| crystal | space group | case | functional | remark | result |
|---|---|---|---|---|---|
| MoNTa | P4/nmm, no. 129 | antimony atom occupying a tantalum lattice site (SbTa), 1 out of 8 | HSE | - | substitution energy E_sub 5.37 eV |
| BaCaZn | - | (100)-oriented slab, slab thickness of about 14 Å, indexed in the ordered cell, Ca atoms nearest the surface replaced with Sr | HSE | - | vacuum work function 2.68 eV |
| Hf2S3TaTe3 | - | two-dimensional (2D) nanosheet | r²SCAN | doubtful | vacuum work function 4.68 eV |
| Ba5Ca | P4/mmm, no. 123 | neutral missing barium atom (VBa) (next to 8 Ba), 24-atom cell, Ca-rich growth conditions | GGA-PBEsol | - | ΔEf 1.12 eV |
| AlCo2Mo(110) surface | P4/mmm, no. 123 | film 9.5 angstroms in thickness | GGA-PBEsol | - | specific surface energy 2.92 J/m^2 |
| Al5As5GaSb | P3m1, no. 156 | neutral aluminum-on-gallium antisite (AlGa), cell size N_atoms = 48 | DD-RSH-CAM | - | calculated largest energy gap near the Fermi level 1.178 eV; calculated highest occupied to lowest unoccupied eigenvalue gap 1.178 eV |
| CdO5Zn4(100) surface | I-4, no. 82 | film 7.3 angstroms in thickness | r²SCAN | - | electron affinity χ 4.86 eV |
| CuPd2Zr(100) surface | I4/mmm, no. 139 | film 5.9 angstroms in thickness | r²SCAN+rVV10 | - | specific surface energy 2.36 J/m^2 |
| Ca2O4Sn | Pbam, no. 55 | sodium atom occupying a tin lattice site (NaSn), 1 out of 4 | HSE | doubtful: it includes the strain energy of another functional's geometry | substitution energy E_sub 7.41 eV |
| PtSe | P42/m, no. 84 | - | GGA-PBEsol | - | E_form -0.28 eV per atom |
| Cs2F5MoO(100) surface | I4mm, no. 107 | film 12.9 angstroms in thickness | GGA-PBEsol | - | total magnetic moment per atom 0.11 Bohr magnetons per atom |
| AgAuS2(010) surface | C2/m, no. 12 | film 7.2 angstroms in thickness | GGA-PBEsol | - | vacuum work function 4.33 eV |
| CsIO6Ti(11-20) surface | P312, no. 149 | film 7.8 angstroms in thickness | HSE | - | mean nearest-neighbor separation 1.942 Å; slab thickness between the outermost nuclei 7.871 Å; minimum atomic pair distance r_min 1.625 Å |
| AuCuNi2(110) surface | P4mm, no. 99 | film 5.7 angstroms in thickness | HSE | - | calculated bandgap energy 0.00 eV |
| Mo3S3Te5V | P1, no. 1 | tantalum atom occupying a molybdenum lattice site (Ta_Mo) (site 1 of 3), 1 out of 6 | mBEEF | - | electronic density of states near the Fermi level (within about 0.4 eV) 0.467 states/eV per atom |
| Cd2Mg2S3Se(010) surface | Cm, no. 8 | film 10.3 angstroms in thickness | PBEsol+D3(BJ) | doubtful: it includes the strain energy of another functional's geometry | specific surface energy 0.66 J/m^2 |
| Ag2SnZn2(100) surface | P4/mbm, no. 127 | film 11.7 angstroms in thickness | GGA-PBEsol | doubtful | electronic density of states near the Fermi level (within about 0.2 eV) 0.248 states/eV per atom |
| Al2As3Ga(11-20) surface | P3m1, no. 156 | film 8.0 angstroms in thickness | HSE06@PBE | - | calculated lowest direct bandgap 2.136 eV |
| BaPd6Sb4 | P-6m2 | Sn substituting for Sb (9-fold site), 1 in 12 | r²SCAN | - | electronic density of states near the Fermi level (within about 0.4 eV) 0.468 states/eV per atom |
| PdAuAg6 | P-6m2 | neutral Ag interstitial, 24-atom cell | r²SCAN | - | electronic density of states near the Fermi level (within about 0.4 eV) 0.260 states/eV per atom |
| Ca8Pt5Au | I-4 | - | TM | - | electronic density of states near the Fermi level (within about 0.4 eV) 0.400 states/eV per atom |
| PdPtZr6(100) surface | I4/mmm, no. 139 | film 9.3 angstroms in thickness | r²SCAN | - | electronic density of states near the Fermi level (within about 0.2 eV) 0.904 states/eV per atom |
| As4BeMgSn2(100) surface | I-4, no. 82 | film 11.6 angstroms in thickness | MACE-MPA-0 (machine-learned potential) | - | specific surface energy 0.69 J/m^2 |
| Al3Mn2Ni(110) surface | P4/mmm, no. 123 | film 7.8 angstroms in thickness | r²SCAN | - | specific surface energy 1.73 J/m^2 |
| Al3HfNiPt2Ti2 | Amm2, no. 38 | - | PET-OMat-S (machine-learned potential) | - | Debye temperature from elastic wave velocities 354.7 K |
| LaRu2Ge2 | I4/mmm | (100) surface, 4.3 Å film | GGA-PBEsol | - | calculated bandgap energy 0.00 eV |
| Al8MoW2 | C2/m, no. 12 | cadmium atom occupying an aluminum lattice site (CdAl) (next to 7 Al and 5 W), 1 out of 24 | r²SCAN+SOC | doubtful: it includes the strain energy of another functional's geometry | substitution energy E_sub 1.95 eV |
| S4Se6Sn3Ti2 | Cm, no. 8 | two-dimensional (2D) nanosheet, 1 layer thick | vdW-DF-cx | - | IP 5.95 eV |
| Al2Ga3P4Sb(11-20) surface | R3m, no. 160 | film 5.9 angstroms in thickness | HISS | - | calculated lowest direct bandgap 0.924 eV |
| Mo2V(010) surface | Cmcm, no. 63 | film 19.5 angstroms in thickness | r²SCAN | - | specific surface energy 3.09 J/m^2 |
| Cl4HgK2(001) surface | C2/m, no. 12 | film 20.6 angstroms in thickness | HSE | - | mean nearest-neighbor separation 2.763 Å; slab thickness between the outermost nuclei 18.15 Å; minimum atomic pair distance r_min 2.397 Å |
| Cd3Mg3S4Te2 | Cm, no. 8 | lithium atom occupying a magnesium lattice site (LiMg) (site 1 of 3), 1 out of 9 | HSE | - | calculated largest energy gap near the Fermi level 1.621 eV; calculated highest occupied to lowest unoccupied eigenvalue gap 0.000 eV |